Bi₂Po₂Se in R3̄m, #166 by r2SCAN+rVV10 => formation enthalpy -0.28 eV per atom
LaMgZn₂Ge₂ in P3̄m1, #164 by r2SCAN => occupation n_4s per Ge atom 1.6, centre of gravity of the occupied Ge 4s states with respect to the Fermi energy -8.92 eV, occupation n_4p per Ge atom 3.7, centre of gravity of the occupied Ge 4p states with respect to the Fermi energy -3.08 eV
La₆Rh₄Ag in Cmcm, #63 by r2SCAN => occupation n_5d per La atom 2.1, centre of gravity of the occupied La 5d states with respect to the Fermi energy -2.07 eV, occupation n_4f per La atom 0.2, centre of gravity of the occupied La 4f states with respect to the Fermi energy -2.05 eV, occupation n_4d per Rh atom 8.4, centre of gravity of the occupied Rh 4d states with respect to the Fermi energy -2.52 eV
AlRuIrO₆ in P3̄1c, #163 by r2SCAN => occupation n_3p per Al atom 0.6, centre of gravity of the occupied Al 3p states with respect to the Fermi energy -6.02 eV, occupation n_4d per Ru atom 5.8, centre of gravity of the occupied Ru 4d states with respect to the Fermi energy -3.97 eV, occupation n_5d per Ir atom 6.6, centre of gravity of the occupied Ir 5d states with respect to the Fermi energy -3.82 eV